Simulation summary

Ag1 Al1 Se2 (P4₂/m) by r²SCAN+rVV10 → elastic stiffness C11 23.0 GPa, elastic stiffness C12 9.4 GPa, elastic stiffness C13 6.7 GPa, elastic stiffness C33 51.8 GPa, elastic stiffness C44 3.2 GPa, elastic stiffness C66 8.1 GPa
C₇H₁₂O₁₀PbS (P1̄) by r²SCAN+rVV10 → elastic stiffness C11 36.7 GPa, elastic stiffness C12 23.8 GPa, elastic stiffness C13 23.7 GPa, elastic stiffness C22 50.1 GPa, elastic stiffness C23 20.6 GPa, elastic stiffness C33 80.8 GPa